Calculated properties

Q: What does transition-state theory on HSE06-D3(BJ)//r2SCAN+rVV10 with a CCSD(T) cluster correction give for the etch step (*O)3SiF + H2O(g) → (*O)2SiF(OH) + *OH (H2O breaking the Si-O back bond; biaxially strained by -4%) on α-cristobalite SiO₂(101) slab terminated by 4.9 single Si–OH groups per nm² of surface (1.50 nm² surface cell) (remark: r2SCAN+rVV10 missed its lab check on barriers)?
A: The log base 10 of the number of barrier crossings per second per open site from the gas at 25 °C and 1 Torr is -21.7, the log base 10 of the number of barrier crossings per second per open site from the gas at 250 °C and 1 Torr is -11.6, the log base 10 of the number of barrier crossings per second per open site from the gas at 600 °C and 1 Torr is -6.1, the log10 of the rate constant in s⁻¹ for passage from the adsorbed state through the TS at 25 °C is -21.4, the log10 of the rate constant in s⁻¹ for passage from the adsorbed state through the TS at 250 °C is -7.1 and the log10 of the rate constant in s⁻¹ for passage from the adsorbed state through the TS at 600 °C is 0.4.

Task: estimate the transition-state theory on HSE06-D3(BJ)//r2SCAN+rVV10 result for the etch step (*C)3CH + H(g) → (*C)2CH2 + *C• (H• breaking the C-C back bond) on diamond(111) surface with a full monolayer of H, one per top C atom (0.88 nm² surface cell) (remark: this method missed its lab check on barriers; a lower path may exist; semilocal DFT tends to lower or remove radicals' barriers).
Answer: log base 10 of the number of barrier crossings per second per open site from the gas at 25 °C and 1 Torr -33.6, log base 10 of the number of barrier crossings per second per open site from the gas at 250 °C and 1 Torr -17.1 and log base 10 of the number of barrier crossings per second per open site from the gas at 600 °C and 1 Torr -8.3

Task: estimate the transition-state theory on RPBE//r2SCAN+rVV10 result for the etch step (*C)2Si(OH)2 + H2O(g) → (*C)Si(OH)3 + *CH (H2O breaking the Si-C back bond; once the site has reacted with 1 H2O) on (0001)-oriented 4H-SiC in which every outermost silicon atom carries one hydrogen atom (0.98 nm² surface cell) (remark: r2SCAN+rVV10 missed its lab check on barriers; on the hexagonally stacked one of this polytype's two terraces).
Answer: log base 10 of the number of barrier crossings per second per open site from the gas at 25 °C and 1 Torr -37.8, log base 10 of the number of barrier crossings per second per open site from the gas at 250 °C and 1 Torr -21.0 and log base 10 of the number of barrier crossings per second per open site from the gas at 600 °C and 1 Torr -12.0

Task: estimate the transition-state theory on HSE06-D3(BJ)//r2SCAN+rVV10 result for the reaction GeCl2(g) + H* → GeHCl2* (insertion in a surface bond) at a surface Ge atom on H-covered Ge(111) (1.25 nm² cell) (remark: not checked against measurements).
Answer: decadic logarithm of the rate per available site in 1/s, from the gas phase over the barrier, at 1 Torr and 300 °C -2.7, decadic logarithm of the rate per available site in 1/s, from the gas phase over the barrier, at 1 Torr and 400 °C -2.1, decadic logarithm of the rate per available site in 1/s, from the gas phase over the barrier, at 1 Torr and 500 °C -1.6, common logarithm of the rate constant in s⁻¹ for the adsorbed reactant to cross the barrier at 300 °C 3.0, common logarithm of the rate constant in s⁻¹ for the adsorbed reactant to cross the barrier at 400 °C 4.4 and common logarithm of the rate constant in s⁻¹ for the adsorbed reactant to cross the barrier at 500 °C 5.4

Q: What does transition-state theory on r2SCAN+rVV10 give for the reaction GaCH3(g) + H* → GaH(CH3)* (insertion in a surface bond) at a surface Si atom on H-covered Si(111) (1.15 nm² cell) (remark: not checked against measurements)?
A: The decadic logarithm of the rate per available site in 1/s, from the gas phase over the barrier, at 1 Torr and 400 °C is 0.4, the decadic logarithm of the rate per available site in 1/s, from the gas phase over the barrier, at 1 Torr and 600 °C is 0.8, the decadic logarithm of the rate per available site in 1/s, from the gas phase over the barrier, at 1 Torr and 800 °C is 1.1, the decadic logarithm of the rate per available site in 1/s, from the gas phase over the barrier, at 1 Torr and 1000 °C is 1.3, the common logarithm of the rate constant in s⁻¹ for the adsorbed reactant to cross the barrier at 400 °C is 8.8 and the common logarithm of the rate constant in s⁻¹ for the adsorbed reactant to cross the barrier at 600 °C is 9.5.

Task: estimate the transition-state theory on ωB97M-V//r2SCAN+rVV10 result for the etch step SF4(g) → 2 F (each on 1 In) + SF2 (on 1 As) (SF4 breaking its S-F bond) on bare InAs(110) (1.57 nm² cell) (remark: not checked against measurements; the saddle may be that of another motion).
Answer: log10 of the rate in s⁻¹ at which a free site reacts over the barrier with the gas at 1 Torr, 25 °C 4.7, log10 of the rate in s⁻¹ at which a free site reacts over the barrier with the gas at 1 Torr, 250 °C 3.0, log10 of the rate in s⁻¹ at which a free site reacts over the barrier with the gas at 1 Torr, 600 °C 2.4, log10 of the rate constant in reciprocal seconds for surmounting the barrier from the start of the path, at 25 °C 9.3, log10 of the rate constant in reciprocal seconds for surmounting the barrier from the start of the path, at 250 °C 10.6 and log10 of the rate constant in reciprocal seconds for surmounting the barrier from the start of the path, at 600 °C 11.3

Task: estimate the transition-state theory on ωB97M-V//r2SCAN+rVV10 result for the ligand transfer F* + HI → I* + HF, which hands I to a top Al atom (originally bonded to 2 O and 2 F) on α-Al₂O₃(0001) slab with a fluorinated surface holding 10.2 F per nm² (1.37 nm² surface cell) (remark: r2SCAN+rVV10 missed its lab check on barriers; a lower path may exist; the starting site has a lower form).
Answer: log10 of the rate in s⁻¹ at which a free site reacts over the barrier with the gas at 1 Torr, 150 °C -0.6, log10 of the rate in s⁻¹ at which a free site reacts over the barrier with the gas at 1 Torr, 250 °C 0.0, log10 of the rate in s⁻¹ at which a free site reacts over the barrier with the gas at 1 Torr, 350 °C 0.4, lg(k/s⁻¹) at 150 °C, reactant already adsorbed 6.0, lg(k/s⁻¹) at 250 °C, reactant already adsorbed 7.2 and lg(k/s⁻¹) at 350 °C, reactant already adsorbed 8.0

Q: What does transition-state theory on rev-vdW-DF2//r2SCAN+rVV10 give for the ligand transfer F* + AlCl2(CH3) → Cl* + AlFCl(CH3), which hands Cl to a top Si atom (originally bonded to 3 N and 1 F) on β-Si₃N₄(0001) surface terminated with 6.0 F and 6.0 NH per nm² (1.50 nm² surface cell) (remark: r2SCAN+rVV10 missed its lab check on barriers; a higher saddle may lie on the way; a lower path may exist)?
A: The log10 of the rate in s⁻¹ at which a free site reacts over the barrier with the gas at 1 Torr, 150 °C is -8.2, the log10 of the rate in s⁻¹ at which a free site reacts over the barrier with the gas at 1 Torr, 250 °C is -6.6, the log10 of the rate in s⁻¹ at which a free site reacts over the barrier with the gas at 1 Torr, 350 °C is -5.5, the lg(k/s⁻¹) at 150 °C, reactant already adsorbed is -3.9, the lg(k/s⁻¹) at 250 °C, reactant already adsorbed is -0.8 and the lg(k/s⁻¹) at 350 °C, reactant already adsorbed is 1.3.

Q: What does transition-state theory on RPBE//r2SCAN+rVV10 give for the etch step CH3Cl(g) → CH3 (on 1 Ru) + Cl (on 1 Ru) (CH3Cl breaking its C-Cl bond) on bare (110) facet of RuO₂ (1.18 nm² surface cell) (remark: not checked against measurements; its electronic state is in doubt; r2SCAN+rVV10's magnetism here may be an artefact)?
A: The log10 of the rate in s⁻¹ at which a free site reacts over the barrier with the gas at 1 Torr, 250 °C is -11.6, the log10 of the rate in s⁻¹ at which a free site reacts over the barrier with the gas at 1 Torr, 600 °C is -6.4 and the lg(k/s⁻¹) at 25 °C, reactant already adsorbed is -11.3.

Task: estimate the transition-state theory on HSE06-D3(BJ)//r2SCAN+rVV10 result for the etch step (*Ge)2(*SiH)Ge• + CHF3(g) → (*Ge)2(*SiH)GeF + CHF2(g) (the dangling bond taking F from CHF3) on Si0.5Ge0.5(100)-(2×1), with one H on each dimer atom (1.22 nm² cell) (remark: this method missed its lab check on barriers; one random arrangement of the alloy; semilocal DFT tends to lower or remove radicals' barriers).
Answer: log base 10 of the number of barrier crossings per second per open site from the gas at 25 °C and 1 Torr -22.5, log base 10 of the number of barrier crossings per second per open site from the gas at 250 °C and 1 Torr -11.4, log base 10 of the number of barrier crossings per second per open site from the gas at 600 °C and 1 Torr -5.3, log10 of the rate constant in s⁻¹ for passage from the adsorbed state through the TS at 25 °C -14.5 and log10 of the rate constant in s⁻¹ for passage from the adsorbed state through the TS at 250 °C -2.7